DFT results

crystal & space group & case & method & result \\
\hline
YIn$_{2}$AlN$_{4}$ & Pm, monoclinic & - & PBEsol & formation energy per atom -0.73 eV atom⁻¹ \\
ordered Mg$_{0.5}$Zn$_{0.5}$O & P$\bar{4}$m2, tetragonal & under uniaxial strain of +2% in the [001] direction & PET-MAD-S 1.6 (machine-learned potential) & volume per atom 11.9 Å3/atom \\